optB86b-vdW on r²SCAN geometries predicts that Cu diffusing by the vacancy mechanism in TiN (Fm-3m, No. 225) (Ti sublattice, paired with V_Ti, rich limits at the elemental references or the onset of spontaneous vacancy formation, other compounds not considered) (remark: the same calculation in r2SCAN missed its lab check; diffusion in real samples may be far faster) has a Ti-rich activation energy for diffusion via equilibrium vacancies of 5.47 eV and a N-rich activation energy for diffusion via equilibrium vacancies of 2.96 eV. PBEsol on r²SCAN geometries gives Hf diffusing by the vacancy mechanism in Ir (Fm-3m, No. 225) (on the Ir sublattice, in a pair with one Ir vacancy) (remark: the same calculation in r2SCAN missed its lab check on differences between solutes) a diffusion activation energy at the equilibrium vacancy concentration of 4.53 eV and an extrinsic diffusion activation energy (fixed vacancy concentration) of 2.69 eV. r²SCAN gives Ni migration by the vacancy mechanism in RuAl (Pm-3m) (on Al's site, paired with a vacancy of Al, rich limits set by the pure elements or spontaneous vacancies, ignoring other compounds) (remark: this method missed its lab check; a lower, disordered structure isn't counted; an upper bound; the vacancy wasn't relaxed in its final electronic state; diffusion in real samples may be far faster) a Ru-rich activation energy for diffusion via equilibrium vacancies of 5.62 eV and an Al-rich activation energy for diffusion via equilibrium vacancies of 7.05 eV. optB86b-vdW on r²SCAN geometries gives Li diffusing by the vacancy mechanism in TiAl3 (I4/mmm, No. 139) (Al sublattice, paired with V_Al, rich limits at the elemental references or the onset of spontaneous vacancy formation, other compounds not considered) (remark: the same calculation in r2SCAN missed its lab check; an upper bound; diffusion in real samples may be far faster) a Ti-rich activation energy for diffusion via equilibrium vacancies of 2.66 eV and an Al-rich activation energy for diffusion via equilibrium vacancies of 3.20 eV.